Simulation summary

Within PET-OMat-S (machine-learned potential), AgSnBi (Fddd) is found to have a formation energy of 0.05 eV/atom. Within SevenNet-0 (machine-learned potential), tetragonal ordered PbSe₀.₅S₀.₅ (P-4m2) is found to have a formation energy of -0.43 eV/atom. Within DFT-PBEsol, tetragonal SrZnTi₂N₄ (P4mm) is found to have a formation energy of -1.05 eV/atom. Within MACE-MPA-0 (machine-learned potential), tetragonal Y₂InGa₂As₅ (I4mm) is found to have a formation energy of -0.56 eV/atom. Within r²SCAN+D4, triclinic C₁₂H₁₂Br₂Cl₂CuN₂ (P-1) (remark: doubtful: it includes the strain energy of another functional's geometry) is found to have a formation energy of -0.17 eV/atom. rhombohedral PdAgSn₆ (R-3) was studied in optPBE-vdW (remark: doubtful: it includes the strain energy of another functional's geometry), where its formation energy equals -0.03 eV/atom. Within DFT-r2SCAN, tetragonal Hf₃Ga₂ (P4/mbm) is found to have a formation energy of -0.52 eV/atom. Within TM, Au2AgSn (P4/mmm) is found to have a formation energy of -0.11 eV/atom. monoclinic ordered Ba₀.₂₅Sr₀.₂₅Ca₀.₅ZnSi (C2/m) was studied in BEEF-vdW (remark: doubtful: it includes the strain energy of another functional's geometry), where its formation energy equals -0.42 eV/atom. Ta4IrRhCo2 (Amm2) was studied in DFT-HSE06 (remark: doubtful: it includes the strain energy of another functional's geometry), where its formation energy equals -0.21 eV/atom. tetragonal CdY₂GaO (P4/mmm) was studied in DFT (LDA), where its formation energy equals -1.31 eV/atom. Within DFT-HSE06, cubic ScPtAuAl (F-43m) is found to have a formation energy of -0.99 eV/atom. rhombohedral ordered Hg₀.₂₅Mg₀.₇₅S₀.₇₅Te₀.₂₅ (R3m) was studied in LAK (remark: doubtful: it includes the strain energy of another functional's geometry), where its formation energy equals -1.14 eV/atom. Li9Mg2CdO3 (P-3m1) was studied in DFT-HSE06 (remark: doubtful: it includes the strain energy of another functional's geometry), where its formation energy equals -0.81 eV/atom. Within DFT-PBEsol, tetragonal Sr₃Sc₂Cu₂O₅Se₂ (I4/mmm) is found to have a formation energy of -2.47 eV/atom. Mo2AsN (Pmm2) was studied in MACE-MPA-0 (machine-learned potential), where its formation energy equals -0.09 eV/atom.